formula & space group & case & theory & remark & result \\
\hline
Ca3ZnO4 & I4/mmm & - & PBEsol & - & formation energy -2.58 eV per atom \\
ordered Ba0.5Sr0.5ScSe3 & Cm & - & LDA & - & computed smallest direct gap 1.821 eV \\
ordered MnIn0.5Ga0.5 & P4/mmm & using the Ti2InGa cell parameters & r2SCAN & - & mean distance to the nearest neighbour 2.794 Å; mean distance from the Mn site to its 12 nearest neighbours 2.899 Å \\
Ca2ZnTe2S & Immm & - & optB88-vdW & - & hole mass (harmonic mean over directions) 0.487 m_e \\
ZrZnSb2 & Amm2 & - & r2SCAN & - & density of states within about 0.2 eV of the Fermi level 0.543 states/eV per atom; Drude plasma energy (mean over directions) 5.058 eV; resistivity times mean free path, ρλ (mean over directions) 13.62 10⁻¹⁶ Ω m² \\
YRhNi2 & C2/m & - & HSE06 & doubtful: it relaxed to a cell whose proportions differ from the given one's by over 8% & density of states within about 0.4 eV of the Fermi level 0.232 states/eV per atom; spin polarisation near the Fermi level -20.56 %; largest spin moment on one atom 0.800 μB \\
Ta8Al & I4/mmm & - & PBEsol & without LO-TO splitting & highest zone-center phonon 300 cm⁻¹ \\
MgZnI3Br & P1 & - & rVV10 & without LO-TO splitting & highest zone-center phonon 292 cm⁻¹ \\